Computed values

compound; system; theory; remark; result
bare Cu(111); inhibitor layer of acetone (bound by acetone → C3H5O* + ½ H2), 1.48 nm² cell; RPBE//r2SCAN+rVV10; "r2SCAN+rVV10 missed its lab check on layers' densities and losses; the full layer is unfavourable at 200 °C and 100 Pa"; "reaction energy per added molecule (from 4 to 4.7 per nm²) 1.57 eV; reaction energy per added molecule (from 4.7 to 5.4 per nm²) 2.24 eV"
a-Al2O3 (7.2 OH/nm²); inhibitor layer of pinacolborane (bound by HBpin + H* → BC6H12O2* + H2), 1.11 nm² cell; HSE06-D3(BJ)//r2SCAN+rVV10; "r2SCAN+rVV10 missed its lab check on layers' densities and losses; one patch of a glass that a learned potential made; the slab has a lower form"; "reaction energy per added molecule (from 0 to 0.9 per nm²) -1.68 eV; reaction energy per added molecule (from 0.9 to 1.8 per nm²) -1.78 eV; reaction energy per added molecule (from 1.8 to 2.7 per nm²) -1.44 eV; reaction energy per added molecule (from 2.7 to 3.6 per nm²) -0.59 eV"
amorphous HfO2 with 6.7 OH per nm²; inhibitor layer of aniline (bound by aniline + OH* → C6H6N* + H2O), 1.19 nm² cell; HSE06-D3(BJ)//r2SCAN+rVV10; "r2SCAN+rVV10 missed its lab check on layers' densities and losses; one patch of a glass that a learned potential made"; "reaction energy per added molecule (from 0 to 0.8 per nm²) 0.04 eV; reaction energy per added molecule (from 0.8 to 1.7 per nm²) 0.06 eV; reaction energy per added molecule (from 1.7 to 2.5 per nm²) 0.09 eV; reaction energy per added molecule (from 2.5 to 3.3 per nm²) 0.15 eV"
pristine (110) facet of Mo; ordered monolayer of the phosphonic acid C11H23O3P (R-PO(OH)2 → RPO3H* + ½ H2, R = undec-10-enyl); rev-vdW-DF2; "not checked against measurements; a small difference, which magnifies errors"; "reaction energy per added molecule (on going from 3.58 to 4.09 per nm², negative if favourable) -4.1 eV; reaction energy per added molecule (on going from 4.09 to 4.77 per nm², negative if favourable) -4.6 eV"
noncrystalline SiO2 with a surface Si-CH3 concentration of 4.1 per nm²; inhibitor layer of aniline (bound by aniline → C6H6N* + H*, opening a bond of the surface), 1.45 nm² cell; ωB97M-V//r2SCAN+rVV10; "r2SCAN+rVV10 missed its lab check on layers' densities and losses; one patch of a glass that a learned potential made; sensitive to the site; the slab may have a lower form; this layer may not form"; "reaction energy per added molecule (from 0 to 0.7 per nm²) -1.32 eV; reaction energy per added molecule (from 0.7 to 1.4 per nm²) -0.62 eV; reaction energy per added molecule (from 1.4 to 2.1 per nm²) -0.66 eV; reaction energy per added molecule (from 2.1 to 2.8 per nm²) -0.20 eV; reaction energy per added molecule (from 2.8 to 3.4 per nm²) 0.40 eV"
clean (110) surface of tungsten; inhibitor layer of benzenethiol (bound by PhSH → C6H5* + S* + ½ H2), 1.48 nm² cell; RPBE//r2SCAN+rVV10; "r2SCAN+rVV10 missed its lab check on layers' densities and losses; the first product reacted further; this form may be reached only by further steps"; "reaction energy per added molecule (from 0 to 0.7 per nm²) -3.53 eV; reaction energy per added molecule (from 0.7 to 1.3 per nm²) -3.54 eV; reaction energy per added molecule (from 1.3 to 2 per nm²) -2.17 eV; reaction energy per added molecule (from 2 to 2.7 per nm²) -0.89 eV"